Calculated properties

Compound & Symmetry & System & Method & Remark & Result & measured \\
\hline
Ga2Al3N5 & C2/m & - & PBEsol & - & G$_{Hill}$ 190.1 GPa; Hill-averaged Young's modulus 455.5 GPa; polycrystalline Poisson's ratio ν (Hill average) 0.198; polycrystalline longitudinal sound velocity 9.566 km/s; transverse sound velocity v$_t$ of the polycrystalline aggregate 5.870 km/s & - \\
WFe2Pt3 & P4/mmm & - & r2SCAN & - & cell length a 2.735 angstrom; c-axis lattice parameter 11.56 angstrom; ρ 16.92 g/cm^3; mean distance to the closest neighbouring atom 2.706 angstrom; average distance between W and its 12 nearest neighbours 2.763 angstrom & - \\
HfMoN2 & P-6m2 & (11-20) surface, 5.9 Å film & PBEsol & - & workfunction 4.0 eV & - \\
hexagonal TaIrAl & P-62m & neutral $\mathrm{Al_{Ta}}$, 27-atom cell, from the pure elements & HSE06 & doubtful: it includes the strain energy of another functional's geometry & defect formation energy -0.1 eV & - \\
hexagonal VSn$_2$(0001) surface & P6$_2$22 & 4.9 Å film & HSE06 & - & workfunction 4.2 eV & - \\
PdAu6 & P4/mmm & Hg substituting for Au (10-fold site), 1 in 24 & r2SCAN & - & cell length a 4.003 angstrom; c-axis lattice parameter 8.097 angstrom; average distance from the dopant site to its 10 nearest neighbors 2.882 angstrom; per-atom volume change ΔV/V$_0$ 0.518 % & - \\
orthorhombic NiFe$_3$Co$_3$ & Fmm2 & - & r2SCAN & - & calculated energy gap 0.0 eV & - \\
orthorhombic pentatantalum trisilicide (Ta$_5$Si$_3$) & Fmmm & $\mathrm{Sn_{Si}}$ (site 1 of 3), 1 in 12 & PBEsol & - & substitution energy E$_{sub}$ 1.6 eV & - \\
Ta2CuS4 & P3m1 & Br substituting for S (site 4 of 4), 1 in 16 & r²SCAN+D3(BJ) & - & cell length a 3.346 angstrom; c-axis lattice parameter 12.74 angstrom; average distance from the dopant atom to the nearest neighboring atom 2.287 angstrom; per-atom volume change ΔV/V$_0$ 0.895 % & - \\
orthorhombic W$_6$PCl$_{17}$ & Imm2 & neutral $\mathrm{F_{i}}$, 24-atom cell & r²SCAN+rVV10 & doubtful: the cells may be in different spin or electronic states, so their differences needn't come from the stated change & calculated widest gap in the density of states around E$_F$ 0.467 eV; calculated energy gap between occupied and unoccupied states 0.467 eV & - \\
tetragonal Sr$_2$RhPtN & P4/mmm & $\mathrm{P_{N}}$, 1 in 6 & HSE06 & - & substitution energy E$_{sub}$ 0.7 eV & - \\
rhombohedral lithium azide (LiN$_3$) & R-3m & - & PBEsol & - & formation energy from the elements -0.2 eV atom⁻¹ & LiN3 (C2/m): formation enthalpy = 11 kJ/mol, or 0.0285 eV/atom \\
K3YCl6 & R-3 & Se substituting for Cl, 1 in 24 & r²SCAN+D3(BJ)-ATM & - & total magnetization of the cell 1 μ_B; largest local spin magnetic moment μ$_{spin}$ 0.694 μ_B & - \\
monoclinic LaCoAl & C2/m & - & PBEsol+DMFT & - & maximum dynamically screened moment of a d shell in the paramagnetic state 0.168 μ_B; instantaneous d-shell moment (maximum over sites) 1.403 μ_B; quasiparticle mass enhancement 1.242 & - \\
rutile VO2 & P42/mnm & - & vdW-DF2 & - & density of states within about 0.2 eV of the Fermi energy 0.497 states/eV per atom; spin polarization around the Fermi energy 99.30 %; largest local spin magnetic moment μ$_{spin}$ 1.043 μ_B & - \\
orthorhombic TiNb$_6$Ga & Amm2 & $\mathrm{Hf_{Ti}}$, 1 in 4 & SOGGA & - & density of states within about 0.4 eV of the Fermi energy 1.045 states/eV per atom & - \\
melilite-type Ba$_2$FeGe$_2$O$_7$ & - & $\mathrm{Al_{Ge}}$, 1 in 8 & r²SCAN+rVV10 & - & total magnetization of the cell 17 μ_B; largest local spin magnetic moment μ$_{spin}$ 3.568 μ_B & - \\
AuCl₂K & C2/m, monoclinic & - & mBEEF & doubtful: it includes the strain energy of another functional's geometry & formation energy from the elements -1.3 eV atom⁻¹ & - \\
hexagonal barium disilicide (BaSi$_2$) & P6/mmm & $\mathrm{Ca_{Ba}}$, 1 in 12 & HSE12 & - & density of states within about 0.4 eV of the Fermi energy 0.419 states/eV per atom & - \\
rhombohedral Mo$_3$PtSeS$_3$Te$_4$ & R3m & - & r2SCAN & - & formation energy from the elements -0.5 eV atom⁻¹ & - \\
tetragonal Ti$_4$Ru$_5$Ga & P4/mmm & $\mathrm{Al_{Ga}}$, 1 in 4 & r2SCAN & - & substitution energy E$_{sub}$ -0.7 eV & - \\
orthorhombic Ti$_5$C$_4$O & Immm & - & r²SCAN+rVV10 & - & cell volume per atom 10 Å³ per atom & - \\
chalcopyrite CuInS2 & I-42d & Ru substituting for In, 1 in 8 & HSE06 & - & substitution energy E$_{sub}$ 2.4 eV & - \\
tantalum carbosulfide (Ta$_2$CS$_2$) & - & vanadium on the Ta site in a sheet, 1 in 14 & r²SCAN+D3(BJ)-ATM & doubtful & workfunction 5.5 eV & - \\